DFT results

Q: What does OFR2 give for PtSrH4 in No. 71?
A: The conduction-band effective mass is 0.29 m₀.